## Y₄RuIr₂ (R3̄m)
DFT-HSE06 results
remark: doubtful: it includes the strain energy of another functional's geometry
heat of formation: -0.75 eV per atom

## ZrTi3C2Se2 (P3m1)
optPBE-vdW results
heat of formation: -1.16 eV per atom

## NbWCo₁₀Pt₂Al₂ (Imm2)
optPBE-vdW results
remark: doubtful: it includes the strain energy of another functional's geometry
heat of formation: -0.18 eV per atom

## iridium dioxide (IrO₂) (P4₂/mnm)
DFT (LDA) results
remark: doubtful: it includes the strain energy of another functional's geometry
heat of formation: -1.20 eV per atom
expt.: formation enthalpy -240.2 kJ/mol

## ordered RuAl₀.₅Ga₁.₅ (C2)
optB88-vdW results
remark: doubtful: it includes the strain energy of another functional's geometry
heat of formation: -0.43 eV per atom

## TaNb5Ga2N2 (Amm2)
PET-OMat-S (machine-learned potential) results
heat of formation: -0.70 eV per atom

## Ti₃MoCo₂SiGe₂ (Pm)
DFT (LDA) results
remark: doubtful: it includes the strain energy of another functional's geometry
heat of formation: -0.68 eV per atom

## HfZr₂PtAuNiAl₃ (Imm2)
DFT (LDA) results
remark: doubtful: it includes the strain energy of another functional's geometry
heat of formation: -0.80 eV per atom

## β-strontium orthosilicate
MACE-MPA-0+D3(BJ) (machine-learned potential) results
heat of formation: -3.29 eV per atom
expt.: formation enthalpy -2329 kJ/mol, or -3.448 eV/atom (monoclinic)

## TiCu₅ (F4̄3m)
DFT (LDA) results
heat of formation: -0.01 eV per atom

## Ag₂CdSnTe₂SSe (P1)
DFT-PBEsol results
heat of formation: -0.23 eV per atom

## BaIrAlO₆ (P312)
DFT-HSE06 results
remark: doubtful: it includes the strain energy of another functional's geometry
heat of formation: -1.71 eV per atom

## PbZn₃SSe₃ (Pmm2)
AM05 results
remark: doubtful: it includes the strain energy of another functional's geometry
heat of formation: -0.51 eV per atom

## IrRh₅Pt₄ (P4/mmm)
DFT-PBEsol results
heat of formation: -0.02 eV per atom

## MgCu₄P₂ (P4₂/mnm)
DFT-r2SCAN results
heat of formation: -0.26 eV per atom

## Ta₄V₄FeCo₃ (P422)
DFT-PBEsol results
heat of formation: -0.13 eV per atom

## PtAgO₂ (C2/m)
mBEEF results
remark: doubtful: it includes the strain energy of another functional's geometry
heat of formation: -0.44 eV per atom

## ordered Zr₀.₅Ti₀.₅Si₂ (P1̄)
DFT-PBEsol results
heat of formation: -0.68 eV per atom

## Pd₄Cd₃Ag₂ (Immm)
DFT-PBEsol results
heat of formation: -0.24 eV per atom

## KMo2O2Cl7 (C2/c)
TM results
remark: doubtful: it includes the strain energy of another functional's geometry
heat of formation: -1.42 eV per atom

## V₃Si₂ (P4/mbm)
DFT-r2SCAN results
heat of formation: -0.54 eV per atom

## Ti₃MoCo₂Ge₃ (Amm2)
BEEF-vdW results
heat of formation: -0.51 eV per atom

## magnesium aluminum oxide spinel
SevenNet-l3i5 (machine-learned potential) results
heat of formation: -2.98 eV per atom
expt.: formation enthalpy -2299.1 kJ/mol (spinel, 298.15 K, about 15% inversion)

## ordered RuGe₀.₂Si₀.₈ (P4/mmm)
AM05 results
remark: doubtful: it includes the strain energy of another functional's geometry
heat of formation: -0.65 eV per atom